Q: What does HSE12s give for RuRh$_{2}$Pd in P4/mmm?
A: The density of states within about 0.2 eV of the Fermi level is 0.837 states/eV per atom and the mean Fermi velocity is 5.923 10⁵ m/s.